crystal	case	theory	remark	Mo 3d5/2 BE (vs. EF, one-point calibration to experiment) [eV]	ΔBE(Mo 3d5/2) vs. the substrate peak [eV]	Mo 3d5/2 core-level shift excluding final-state screening, relative to the same line of the substrate [eV]	relaxation contribution to the Mo 3d5/2 chemical shift with respect to the substrate peak [eV]
bare Mo(110)	surface Mo atom (bonded to 10 Mo, and to 2 Cl of the adsorbate; 0.1 Å above the adsorbate-free surface's top heavy atom) beside the adsorbed product of the step MoCl5 → MoCl4* + Cl*, coverage 0.89 per nm²	r²SCAN ΔSCF on r²SCAN+rVV10 geometries	its lab check passed, but had no case like this; the product may have lower forms	227.74	-0.15	0.07	-0.22